formula  symmetry  method  remark  formation energy [eV per atom]
ordered Sb2Se1.5Te1.5  C2/m  SevenNet-l3i5 (machine-learned potential)  -  -0.20
LiFe6Ge4  R-3m  DFT (PBEsol)  not the ground state  -0.22